Calculated properties

Formula	Case	Method	Remark	Result
interstitial O near the interface of ZrO2/SiO2 on Si(001)	2.4 Å into the amorphous SiO2 from interface 3, the second interface of SiO2 with ZrO2, bonded to 2 Si at charge 0, bonded to 2 Si at charge -2, Fermi level at the VBM of Si, against O2 molecules	HISS	one site in one model; not converged with the cell's size; not checked against measurements	defect formation energy in charge state -2 -0.31 eV
CHOH adsorbed on Rh(111) precovered with 9.9 F per nm²	1.01 nm² cell	optB88-vdW//rev-vdW-DF2	the same calculation in rev-vdW-DF2 missed its lab check on clean surfaces	formation energy referenced to gas-phase CH₄, H₂O and H₂ 0.63 eV; change in adsorption energy relative to the clean surface (positive = weaker binding) -0.58 eV
interstitial O near the interface of amorphous HfO2 on amorphous InGa3Zn2O8	0.1 Å into the amorphous HfO2 from interface 2, bonded to 1 In + 2 O at charge +2, bonded to 2 Ga + 1 In + 1 Zn at charge -2, Fermi level at the VBM of amorphous InGa3Zn2O8, against O2 molecules	HSE06	one site in one model; its depth differs with its charge; not checked against measurements	defect formation energy in charge state +2 -1.01 eV
iPr-amd adsorbed on Al/Cu-terminated η2-CuAl(001) (axes b < c < a)	iPr-amd: N,N'-diisopropylacetamidinate	RPBE//rev-vdW-DF2	the same calculation in rev-vdW-DF2 missed its lab check	formation energy referenced to gas-phase CH₄, NH₃ and H₂ 7.56 eV
Ir(C2H4)2Cp adsorbed on Ir(211)	-	rev-vdW-DF2	this method missed its lab check; an adsorbate's ring lies on the surface, and has nearly left its metal; some starts fell apart, so it may be short-lived	formation energy (against Ir(C2H4)2Cp(g)) -4.92 eV; formation energy relative to Ir(s), CH₄(g) and H₂(g) 5.87 eV
Si on Hf's site near the interface of amorphous HfO2 on amorphous In3GaZn2O8	2.5 Å into the amorphous HfO2 from interface 1, at a site bonded to 8 O, Fermi level at the VBM of amorphous In3GaZn2O8, against Si and hcp Hf	HSE06	one site in one model; not converged with the cell's size; a hybrid's energy for a metal is a doubtful reference; not checked against measurements	defect formation energy in charge state +4 0.67 eV; defect formation energy in charge state +3 1.05 eV; defect formation energy in charge state 0 3.38 eV
Cu(acac) adsorbed on Al/Cu-terminated θ-CuAl2(101)	acac: acetylacetonate	rev-vdW-DF2	this method missed its lab check; some starts fell apart, so it may be short-lived	reaction energy to form it from solid copper and gaseous CH₄, H₂O and H₂ 3.57 eV
substitutional F on the O site in amorphous In-Zn-O (In:Zn = 5:1)	O site with d(O–Zn) = 2.07 Å and d(O–In) = 2.16, 2.19, 2.33 Å in the defect-free cell, εF at CBM, μ = ½E(F₂) and ½E(O₂)	r2SCAN	a learned potential made the glass; not checked against measurements; one site in one model; includes a lasting rearrangement of the glass	formation energy in charge state +1 -1.93 eV
H at an interstitial site near the interface between (11̄00)-oriented 4H-SiC and its SiO₂ overlayer	1.8 Å into the amorphous SiO2 from interface 2, bonded to 1 O at charge +1, bonded to 1 C at charge -1, Fermi level at the VBM of 4H-SiC, against H2 molecules	r2SCAN	one site in one model; not converged with the cell's size; its depth differs with its charge; not checked against measurements	defect formation energy in charge state -1 0.39 eV
V_In near the interface of coherently strained In₀.₅Ga₀.₅As on InP(001)	2.2 Å into the In0.5Ga0.5As from interface 1, at a site bonded to 4 As, Fermi level at the VBM of In0.5Ga0.5As, against tetragonal In	r2SCAN	one site in one model; a nearby site is lower; a lower state of another sort isn't counted; not checked against measurements	defect formation energy in charge state -3 4.11 eV
SiHCl₂ adsorbed on the CH₂CHCH₂-precovered (1.7 nm⁻²), Ni/Si-terminated NiSi(111) surface	1.16 nm² surface supercell	rev-vdW-DF2	this method missed its lab check on clean surfaces	formation energy referenced to gas-phase HCl, SiH₄ and H₂ -2.71 eV; change in adsorption energy relative to the clean surface (positive = weaker binding) -0.06 eV
Ge vacancy near the SiO₂/Si₀.₅Ge₀.₅(001) interface (Si₀.₅Ge₀.₅ strained to Si)	2.0 Å from interface 2 into the Si₀.₅Ge₀.₅, site bonded to 1 Ge plus 3 Si, EF at Si₀.₅Ge₀.₅ valence-band top, chemical potential from Ge	r2SCAN	one site in one model; the defect moves or rebonds away from this site; includes a wider rearrangement of the stack; not converged with the cell's size; not checked against measurements	defect formation energy in charge state 0 2.16 eV; defect formation energy in charge state -1 2.85 eV
oxygen interstitial (O_i) in the vicinity of the monolayer MoS₂/a-Al₂O₃ interface	2.1 Å into the amorphous Al2O3 from interface 1, bonded to 1 Al + 1 O at charge +2, bonded to 2 Al + 1 H at charge -2, Fermi level at the VBM of monolayer MoS2, against O2 molecules	r²SCAN+rVV10	one site in one model; its depth differs with its charge; not checked against measurements	defect formation energy in charge state +1 1.51 eV
HCOO adsorbed on Ru(10-15) precovered with 8.9 O per nm²	1.35 nm² cell	RPBE//rev-vdW-DF2	the same calculation in rev-vdW-DF2 missed its lab check on clean surfaces; the search may have missed a lower arrangement of the layer	formation energy referenced to gas-phase H₂O, CH₄ and H₂ 1.94 eV; change in adsorption energy relative to the clean surface (positive = weaker binding) 1.14 eV
H at an interstitial site in amorphous In-Sc oxide (In:Sc = 5:1 at. ratio)	averaged over sites, EF = CBM, ½H₂ reference	HISS	a learned potential made the glass; not checked against measurements	formation energy in charge state +1 -0.56 eV; formation energy E_f of the -1 charge state (-1 state restricted to the hydride) 0.81 eV
substitutional Cl on the O site in amorphous In-Zn-O (In:Zn = 1:5)	O site with original O–Zn bond lengths of 1.96, 1.99, 2.01 and 2.09 Å, EF at the CBM, referenced to ½Cl₂ and ½O₂	HSE06	a learned potential made the glass; not checked against measurements; one site in one model	formation energy in charge state +1 1.07 eV
oxygen vacancy (V_O) in amorphous indium lanthanum oxide with In:La = 5:1	averaged over 4 sites with 4 In neighbours around the O site, EF at the CBM, relative to ½O₂	HSE06	a learned potential made the glass; not checked against measurements; some of its traps are shallow in r2SCAN, and may ionise in a larger cell; at some sites another trap is over 1 eV lower	formation energy in charge state 0 3.26 eV
a Ge vacancy near the interface of SiO2 on relaxed Si0.25Ge0.75(001)	3.3 Å into the Si0.25Ge0.75 from interface 2, at a site bonded to 3 Ge + 1 Si, Fermi level at the VBM of Si0.25Ge0.75, against Ge	HISS	one site in one model; not checked against measurements	defect formation energy in charge state +1 3.96 eV; defect formation energy in charge state -3 6.56 eV
C interstitial near the amorphous SiO₂/amorphous InGaZnO₄ interface	1.4 Å into the amorphous InGaZnO4 from interface 2, bonded to 1 Ga + 2 O at charge +2, bonded to 2 O + 1 Zn at charge 0, Fermi level at the VBM of amorphous InGaZnO4, against graphite	HISS	one site in one model; not converged with the cell's size; not checked against measurements	defect formation energy in charge state +2 -3.66 eV
CH₂OH adsorbed on Mo(321) with an Br precoverage of 6.3 nm⁻²	1.11 nm² surface supercell	rev-vdW-DF2	this method missed its lab check on clean surfaces; the layer rearranges into a higher form than its reference, and a lower one may exist	formation energy referenced to gas-phase CH₄, H₂O and H₂ 1.14 eV; change in adsorption energy relative to the clean surface (positive = weaker binding) 0.84 eV
CH₃N(CH₂)CH₂CH₂N(CH₃)CH₃ on Al-terminated NiAl(100)	-	rev-vdW-DF2	this method missed its lab check	formation energy referenced to gas-phase CH₄, NH₃ and H₂ 3.86 eV
V_O near the interfaces of a HfO₂/SiO₂ bilayer on Si(001)	2.8 Å into the amorphous HfO2 from interface 3, the second interface of SiO2 with HfO2, at a site bonded to 4 Hf, Fermi level at the VBM of Si, against O2 molecules	HISS	one site in one model; the defect moves or rebonds away from this site; a lower structure may be missing; not checked against measurements	defect formation energy in charge state +2 4.83 eV
O vacancy near the interface of amorphous SiO₂ on one-layer MoS₂	in a-SiO₂, 6.5 Å from interface 2, site bonded to 2 Si, EF at the monolayer MoS₂ VBM, referenced to molecular O₂	HSE06+D3(BJ)	one site in one model; a nearby site is lower; a lower state of another sort isn't counted; not converged with the cell's size; not checked against measurements	defect formation energy in charge state +1 7.55 eV
chlorine-on-oxygen substitutional defect in InGaZnO₄ (amorphous, low density, 5.53 g/cm³)	O site originally coordinated by Ga (1.85 Å), Zn (1.93 Å) and In (2.14 Å), EF at the CBM, referenced to ½Cl₂ and ½O₂	HSE06	a learned potential made the glass; not checked against measurements; one site in one model; includes a lasting rearrangement of the glass	formation energy in charge state +1 0.87 eV
CC(O)O_ads on platinum (111)	-	r²SCAN+rVV10//rev-vdW-DF2	the same calculation in rev-vdW-DF2 missed its lab check	formation energy referenced to gas-phase CH₄, H₂O and H₂ 4.20 eV
SiH₃SiH₂ on Si-terminated Mo₃Si(110) with 17.7 F atoms per nm² preadsorbed	1.35 nm² surface supercell	optB88-vdW//rev-vdW-DF2	the same calculation in rev-vdW-DF2 missed its lab check on clean surfaces; the surface itself rearranges; the layer rearranges into a higher form than its reference, and a lower one may exist; an adsorbed state may be short-lived	formation energy relative to SiH₄(g) and H₂(g) 1.05 eV
surface-bound Mo(HBr)NBr₃ on (001)-oriented, Mo/N-terminated beta-phase Mo₂N	-	RPBE//rev-vdW-DF2	the same calculation in rev-vdW-DF2 missed its lab check; some starts fell apart, so it may be short-lived	reaction energy to form it from solid molybdenum and gaseous HBr, NH₃ and H₂ -3.63 eV
O vacancy near the interface of SiO₂-on-Si(001) (structure model 3)	1.8 Å inside amorphous SiO₂ from interface 1, site with 2 bonds to Si, EF set at EV of Si, exchange with O₂ molecules	r2SCAN	one site in one model; not checked against measurements	defect formation energy in charge state 0 5.32 eV
RuH adsorbed on Al/Ru-terminated RuAl(110)	-	r²SCAN+rVV10//rev-vdW-DF2	the same calculation in rev-vdW-DF2 missed its lab check; the slab's lower magnetic state isn't used	reaction energy for formation from Ru(s) and H₂(g) 1.18 eV
interstitial O in amorphous In-Ga-Zn oxide (In:Ga:Zn = 2:1:1)	at a site where it rests at charge 0 as a peroxide ion, with O bonded to In at 2.12 Å, In at 2.22 Å, and O bonded to Zn at 2.01 Å, In at 2.16 Å, Fermi level at the conduction band minimum, against ½O2	r2SCAN	a learned potential made the glass; not checked against measurements, and a related check on crystals missed; a single hole may be bound too weakly; one site in one model	formation energy in charge state -1 0.46 eV
atomic Si adsorbed on Ni-terminated δ-Ni2Si(100) (axes b < a < c) precovered with 2.9 PF3 per nm²	1.05 nm² cell	r²SCAN+rVV10//rev-vdW-DF2	the same calculation in rev-vdW-DF2 missed its lab check on clean surfaces	formation energy relative to SiH₄(g) and H₂(g) -0.52 eV
SiH3SiH2SiH2 adsorbed on Si-terminated NbSi2(10-12) precovered with 3.9 N(CH3)2 per nm²	1.53 nm² cell	optB88-vdW//rev-vdW-DF2	the same calculation in rev-vdW-DF2 missed its lab check on clean surfaces; the layer rearranges into a higher form than its reference, and a lower one may exist; an adsorbate has partly split; an adsorbed state may be short-lived	formation energy relative to SiH₄(g) and H₂(g) -0.35 eV; change in adsorption energy relative to the clean surface (positive = weaker binding) 1.06 eV